Computed values

According to GGA-PBE, CsTc2P2 (space group I4/mmm) (spin polarization neglected) has an E_f of -0.4 eV atom⁻¹. At the an optimally tuned hybrid (PBE-based, with a spin-orbit correction) level, MgZnO2 (space group P4/mmm) shows a calculated difference between the minimum direct gap and the fundamental gap with the optimally tuned hybrid functional of 1.19 eV. According to VASP (r²SCAN), Si with 3.5×10¹³ cm⁻³ Ga at +0.42% strain (remark: the next with an even envelope) has an energy separation to the next level of 31.0 meV. According to GGA-PBE, Cs2Pt2Ge (space group Immm) has a volume of 48 Å3/atom. According to r²SCAN+rVV10, SrBe3O4 (space group P-62c) has a theoretical density of 3.67 g/cm3, an energy relative to competing phases of -4 meV/atom and an energy of cohesion of 6.16 eV atom⁻¹. At the r²SCAN+rVV10 level, Li3LuBr6 (space group C2) shows a calculated bandgap energy of 4.9 eV. According to r²SCAN+rVV10, CaRuSi (space group P4/nmm) has a net magnetization of 0.0 Bohr magnetons per atom. According to r²SCAN, AcIr2B2 (space group I4/mmm) has a theoretical density of 12.72 g/cm3, an energy of cohesion of 6.74 eV atom⁻¹ and a DOS at the Fermi level of 0.30 per eV per atom.